Computed values

Within scalar-relativistic LDA, an isolated neutral Ar–Os atom pair (zero of energy at infinitely separated atoms, lowest electronic state obtained) (remark: not checked against measurements; lacks spin-orbit coupling, which matters here) is found to have an interaction energy (2.8 Å apart) of -0.035 eV, an interaction energy (3 Å apart) of -0.066 eV and an interaction energy (3.25 Å apart) of -0.076 eV.
Within r²SCAN, an O atom (bonded to 4 In; 3.45 Å from the defect) at interstitial H (charge -1; as a hydroxyl; nearest metals In at 2.7 Å, In at 2.9 Å, In at 2.9 Å, In at 3.0 Å and In at 3.2 Å) in amorphous In2O3 (a-In2O3) (remark: not checked against measurements; a learned potential made the glass; the structure isn't a minimum in HSE06; it may ionize in a larger cell; metals trap two of the electrons, and in HSE06 such forms are almost never as stable as charge +1; includes a lasting rearrangement of the glass; without the cell's charged background, about 0.2 eV higher per unit of positive charge; with the core hole its sign may differ) is found to have an initial-state O 1s binding-energy shift (relative to its element's mean in the defect-free film) of -0.10 eV and an initial-state O 1s binding-energy shift (relative to the same atom without the defect) of -0.22 eV.
Within rev-vdW-DF2, solid Cu(C15H21N2)2 (C15H21N2 has SMILES CN=C(C=C(C)[N-]CC(C)C)c1ccccc1) (2 formula units per primitive cell of the C2/c molecular crystal) (remark: this method missed its lab check on differences between like compounds; probably too high, as the crystal has no thermal expansion or disorder) is found to have a sublimation entropy at 298 K and 1 bar of 317 J/(mol K).
the gas-phase dissociative electron attachment e⁻ + HfH(iPr)3 → Hf(iPr)3 + H⁻ was studied in PBE0-D3(BJ)//ωB97X-D3(BJ) (remark: not checked against measurements), where its thermochemical threshold energy at 0 K equals 2.87 eV.
Within rev-vdW-DF2//r2SCAN+rVV10, dimethylbis(methylcyclopentadienyl)hafnium adsorbed on amorphous Si3N4 surface with 4.3 NH2 nm⁻² and 4.3 NH nm⁻² (lateral cell area: 2.33 nm²) (remark: not checked against measurements; one patch of a glass that a learned potential made; the slab has a lower form) is found to have a molecular adsorption energy (negative if bound) of -0.75 eV.
gaseous SeCl(NH2) (name: amidochloroselenium) was studied in ωB97M-V//ωB97X-D3(BJ), where its Se 4p share of the orbital emptied by vertical ionization equals 77 %, its Cl 3p share of the orbital emptied by vertical ionization equals 20 % and its root-mean-square radius of the orbital emptied by vertical ionization equals 1.6 Å.
An In atom (neighbours O at 2.00, 2.12, 2.13 and 2.18 Å; H at 1.93 Å; nearest metal Ga at 3.08 Å; 1.93 Å from the defect) at an O vacancy holding one H (charge 0; as H on metal; the missing O was bonded to 2 In and 1 Zn; nearest metals In at 1.8 Å, In at 2.0 Å, In at 2.6 Å, Ga at 3.2 Å and Ga at 3.3 Å) in a-InGaZnO4 (cooling rate 270 K/ps) was studied in LAK on r2SCAN geometries (remark: not checked against measurements; a learned potential made the glass; the isotropic part lacks core polarization; this form is never the stable one in HSE06), where its isotropic ¹¹⁵In hyperfine coupling equals 131 MHz, its principal ¹¹⁵In hyperfine value (smallest in size) equals 122 MHz, its principal ¹¹⁵In hyperfine value (middle in size) equals 123 MHz and its principal ¹¹⁵In hyperfine value (largest in size) equals 147 MHz.
Within ωB97X-D3(BJ), gaseous GaCl(NMe2)⁻ (singlet, anion of: chloro(dimethylamido)gallium) is found to have a zero-point energy of 2.223 eV.
Within HSE, a single oxygen vacancy near the interface between (100)-oriented orthorhombic Hf0.5Zr0.5O2 and the amorphous SiO2 beneath it (4.4 Å from interface 1 in a-SiO2, coordinated by 2 Si) (remark: one site in one model; a metastable level; not converged with the cell's size; this method missed its lab check) is found to have a transition level above valence band of orthorhombic Hf0.5Zr0.5O2 (+2/+1) of 4.20 eV, a transition level below conduction band of orthorhombic Hf0.5Zr0.5O2 (+2/+1) of 1.36 eV, a transition level above valence band of amorphous SiO2 (+2/+1) of 4.67 eV and a transition level below conduction band of amorphous SiO2 (+2/+1) of 2.81 eV.
the gas-phase reaction TaMe5 + H2S → TaMe4(SH) + CH4 was studied in PBE0-D3(BJ) (remark: not checked against measurements; the barrier from the reactants' complex may be much higher), where its activation enthalpy at 298 K (one step, from separated reactants) equals 13.6 kJ/mol and its activation entropy at 298 K and 1 bar (one step, from separated reactants) equals -169 J/(mol K).
Within vdW-DF2, iPrOH adsorbed on W(110), with half a layer of O in threefold hollows (2×1) (coverage 0.88 per nm², intact) is found to have a shortest bond from adsorbate O to surface W of 2.32 Å.
C at the Cu(111)/Al-terminated wurtzite AlN(0001) coincidence interface (solute coverage 1 atom per 0.72 nm², 13:9 coincidence cell, 13.9° rotation, AlN strained -2.2% and -2.2%) was studied in GGA-PBEsol (remark: the same calculation in r2SCAN missed its lab check; an idealized interface, with no sites tried inside the AlN; the conductor would break within itself first), where its Rice-Wang change in the work of separation per solute atom (negative if embrittling) (solute on the Cu fracture surface) equals 0.28 eV.